DFT results

DFT-PBE run on HfSn3S7Se, ultrathin sheet finished: ionization potential = 6.53 eV